Simulation summary

Calculations on an O atom (neighbours Ga at 1.93 Å (which has 4 O), Zn at 1.96 Å (3 O), In at 2.13 Å (5 O), In at 2.48 Å (5 O); 2.03 Å from the defect) at an O vacancy (charge +2; the missing O was bonded to 2 In and 1 Zn; nearest metals In at 1.9 Å, In at 2.3 Å, Zn at 2.4 Å, Ga at 3.4 Å and Ga at 3.5 Å) in amorphous form of InGaZnO4 with LAK with a full core hole on r2SCAN geometries (remark: such values missed their lab check; a learned potential made the glass; includes a lasting rearrangement of the glass) yield a shift of the onset of the O K-edge absorption (relative to the same atom without the defect) of 0.10 eV and a shift of the centroid of the O K-edge absorption (relative to the same atom without the defect) of -0.26 eV.